Within vdW-DF2, Al1 Cu2 Se2 Te1 (Cmc2_1) is found to have a calculated bandgap of 0.00 eV. Within HSE06, Co2 Ir1 Rh1 (100) (I-4m2) (3.6 Å slab) is found to have a calculated bandgap of 0.00 eV. Within r2SCAN+SOC, a neutral Sb vacancy (site 1 of 2) in ScSb (P63/mmc) (32-atom cell) is found to have a DOS within ~0.4 eV of EF of 0.350 states/eV per atom. A neutral missing Ba atom (V_Ba) (site 2 of 2) in Ba3 Nb2 O9 Sc1 (P-3m1) (pure-element reservoirs, 45-atom supercell) was studied in r²SCAN, where its formation energy E_f equals 3.17 eV.